DFT results

According to DFT-PBEsol, ZrTiCoSi2 (I-4m2) (remark: without LO-TO splitting) has a highest phonon wavenumber at q = 0 (without LO–TO splitting) of 506 cm^-1. According to DFT-PBEsol, orthorhombic AlNbO4 (aluminum niobate) (P21212, no. 18) ((100) biaxial strain, ε = -0.5%) (remark: without LO-TO splitting) has a highest phonon wavenumber at q = 0 (without LO–TO splitting) of 826 cm^-1.